Within v2-sregTM, the (110) surface plane of MgAg$_2$TeSe$_4$ (Imma) (film thickness 8.3 Å) is found to have an electronic density of states near the Fermi level (within about 0.2 eV) of 0.274 states/eV per atom.

The (100) surface plane of ordered Ga$_{0.8}$Al$_{0.2}$As (Imm2) (film thickness 8.1 Å) was studied in HSE06@PBE, where its E$_{vac}$ − E$_{VBM}$ equals 5.42 eV.

Within DFT-HSE06, the silver tin antimonide Ag$_6$SnSb (P$\bar{6}$m2) is found to have a computed band-gap energy of 0.00 eV.

Within DFT-r2SCAN, CuGa$_2$AsSe$_2$ (Cmc2$_1$) is found to have an electron band mass of 0.07 m_e.

Within DFT-PBEsol, the (110) surface plane of intermetallic FeRhAl$_2$ (P4/mmm) (film thickness 6.2 Å) is found to have a surface energy γ of 2.33 J/m2.

Within SevenNet-0 (machine-learned potential), Sn4SO7 (R3) is found to have a formation energy from the elements of -1.28 eV atom⁻¹.

Within rMS-RPBEl, the (11$\bar{2}$0) surface plane of intermetallic BaZn$_2$Al (R3m) (film thickness 4.3 Å) is found to have a work function of 2.99 eV.

Within mTASK, the (110) surface of HfTiMoCu (P4mm) (9.1 Å film) is found to have an electronic density of states near the Fermi level (within about 0.2 eV) of 0.752 states/eV per atom.

Within DFT-HSE06, the $\mathrm{Ir_{Pt}}$ defect in hafnium platinum germanide HfPtGe (P31m) (1 in every 9 substituted) (remark: doubtful: the cells may differ in a second way, such as a distortion that only some of them made, so their differences needn't come from the stated change) is found to have an electronic density of states near the Fermi level (within about 0.4 eV) of 0.262 states/eV per atom.

The (110) surface of MoCoSi (F-43m) (9.7 Å film) was studied in DFT (LDA), where its computed band-gap energy equals 0.00 eV.

Within DFT-r2SCAN, the (101) surface plane of intermetallic MgPd$_5$Al$_4$ (P4/mmm) (film thickness 8.9 Å) is found to have an average distance from each atom to its closest neighbor of 2.548 Å, a height difference between the highest and lowest nuclei in the film of 8.206 Å and a shortest interatomic distance of 2.475 Å.

The (010) surface of CsBr3 (Pnma) (13.1 Å film) was studied in DFT-PBEsol, where its E$_{vac}$ − E$_{CBM}$ equals 3.84 eV.

The (001) surface plane of intermetallic V$_4$W$_3$ (I4/mmm) (film thickness 10.6 Å) was studied in DFT-HSE06, where its work function equals 4.23 eV.

Within PET-OMAD-S (machine-learned potential), the $\mathrm{Ge_{Al}}$ defect in ordered In$_{0.5}$Al$_{0.5}$O (R$\bar{3}$m) (1 in every 7 substituted) is found to have a substitution energy E$_{sub}$ of 3.30 eV.

Within optB88-vdW, the $\mathrm{Ga_{B}}$ defect in tantalum chromium boride Ta$_2$CrB$_2$ (P4/mbm) (1 in every 12 substituted) (remark: doubtful: it includes the strain energy of another functional's geometry) is found to have a substitution energy E$_{sub}$ of 3.07 eV.

Within PET-OMat-S (machine-learned potential), Li substituting for Mg (12-fold site) in Mg2Rh (P-62m) (1 in 18) is found to have a substitution energy E$_{sub}$ of 0.32 eV.